First-principles data

A (1-10)-oriented surface of triclinic C2H6K3O8P in P-1 (H (out of HO) termination above half a plane of H2O2, O (out of HO), H (out of HO), K, half a plane of H2O2, KH, O (out of HO) and O, from the bulk band edges) was studied in DFT-HSE06, where its EA equals -0.29 eV. A Br dopant on an I site (BrI) in α-zirconium diiodide (2e site at (0.39, 0.25, 0.85), most favorable growth conditions for the defect) was studied in r2SCAN+rVV10 with HSE06 band edges, where its formation energy with the Fermi level at midgap equals 0.09 eV. A dilute Ta solute in YPd2Ge2 in I4/mmm was studied in DFT-r2SCAN (remark: it replaces Pd), where its dissolution enthalpy under solute-saturated conditions equals 0.98 eV and its relaxation volume ΔV_rel equals 5.2 Å³ per solute atom. A neutral vacant B site (VB) in rhombohedral Sr6YAlB6O18 in R-3 (B-rich) was studied in DFT-r2SCAN, where its formation energy E_f equals 9.09 eV. Within r2SCAN with HSE06 band edges, a Co dopant on a Hf site (CoHf) in orthorhombic HfLiRbS3 in Cmcm is found to have a zero-phonon line for electron capture in charge state -1 of 1.27 eV, a reorganisation energy λ for electron capture by a centre of charge -1 of 0.75 eV, a mean energy of the phonons coupled to electron capture by a center of charge -1 of 33 meV, a Huang–Rhys factor S (lower bound, electron capture, q = -1) of 23.0, a classical barrier height E_b for radiationless electron capture at defect charge -1 of 0.09 eV and a free-to-bound emission peak (radiative electron capture, initial q = -1) of 0.52 eV. The complex formed by substitutional Bi and substitutional Sb (BiSi–SbSi) in silicon-I was studied in DFT-r2SCAN, where its transition level ε(2+/+) measured from the VBM equals 0.46 eV and its transition level ε(+/0) measured from the VBM equals 0.68 eV. A (20-1)-oriented surface of monoclinic Sc4Te5Se in C2/m (half a plane of Te termination above 2 Sc) was studied in r2SCAN+rVV10, where its vacuum work function equals 5.34 eV. A (010)-oriented surface of orthorhombic InZn2PN4 in Pmn21 (Zn2N2 termination above N, from the bulk band edges) was studied in DFT-r2SCAN, where its valence band maximum below the vacuum level equals 5.47 eV. Within r2SCAN with HSE06 band edges, Mg on Tm's site in Tm6UO12 in R-3 (in the growth that favours it most) is found to have a formation energy with the Fermi level at midgap of 1.31 eV. A neutral Fe vacancy in Co2FeSi in Fm-3m (Fe-rich) was studied in DFT-r2SCAN, where its unrelaxed E_form equals 1.29 eV and its ΔM_net equals -7.6 μB. A neutral vacant Mg site (VMg) in double perovskite UMgBa2O6 (Mg-rich) was studied in DFT-r2SCAN, where its formation energy E_f equals 8.94 eV. Within DFT-r2SCAN, the (112) surface of LaNiIn4 in Cmcm (ending in In over Ni) is found to have a perpendicular relaxation of the outermost indium atoms away from the slab's central plane of -0.03 Å. An Al dopant on a Zn site (Al_Zn) in alpha-zinc pyrovanadate was studied in r2SCAN with HSE06 band edges (remark: further charges may be stable), where its transition level ε(+/0) measured from the VBM equals 3.21 eV and its transition level ε(+/0) measured down from the CBM equals 0.83 eV. Within DFT-r2SCAN, the complex formed by a N dopant on an O site and a Zn dopant on a Sn site (NO–ZnSn) in rutile tin dioxide in P42/mnm is found to have a transition level ε(3+/2+) measured from the VBM of 0.70 eV, a transition level ε(2+/0) measured from the VBM of 1.25 eV and a transition level ε(0/2−) measured from the VBM of 1.25 eV. Within r2SCAN+rVV10 with HSE06 band edges, F on S's site in 1T-PtS2 in P-3m1 (in the growth that favours it most) is found to have a formation energy with the Fermi level at midgap of 1.15 eV. Within r2SCAN+rVV10, triclinic NpHg2O4 in P-1 is found to have an average volume per atom of 16.5 A^3/atom. Within DFT-r2SCAN, a (001)-oriented surface of tetragonal RhMoNb2 in P4/mmm (half a plane of Rh termination above Nb) is found to have a γ_surf of 2.31 J m⁻². Within DFT-r2SCAN, a (001)-oriented surface of orthorhombic Pd4Ge in Cmmm (half a plane of Pd termination above Pd2Ge) is found to have a perpendicular relaxation of the outermost palladium atoms away from the slab's central plane of -0.16 Å. A (100)-oriented surface of monoclinic C2H3CuN4S in P21/c (H (out of CH) termination above C (out of CH) and 2 H, from the bulk band edges) was studied in DFT-HSE06, where its EA equals 0.70 eV. Within DFT-r2SCAN, a neutral vacant O site (VO) in orthorhombic bismuth scandate in Pnma (8d (0.01, 0.65, 0.47), O-rich chemical potentials) is found to have an unrelaxed E_form of 5.01 eV and a ΔM_net of 0.0 μB. Within DFT-r2SCAN, a (116)-oriented surface of tetragonal MgLaSi2 in I41/amd (Si termination above Si and La) is found to have a perpendicular relaxation of the outermost silicon atoms away from the slab's central plane of 0.11 Å. A (010)-oriented surface of orthorhombic strontium pyrotantalate in Cmcm (Sr termination above 2 O, from the bulk band edges) was studied in DFT-HSE06, where its EA equals 2.98 eV. Within r2SCAN+rVV10 with HSE06 band edges, Si on S's site in Tl2SiS3 in P-1 (site 2i at 0.48 0.75 1.0, in the growth that favours it most) is found to have a formation energy with the Fermi level at midgap of 2.32 eV. Within r2SCAN with HSE06 band edges, a Mo dopant on a vanadium site (Mo_V) in orthorhombic VBa2N3 in Cmce (remark: further charges may be stable) is found to have a transition level ε(+/0) measured from the VBM of 2.28 eV and a transition level ε(+/0) measured down from the CBM of 0.12 eV.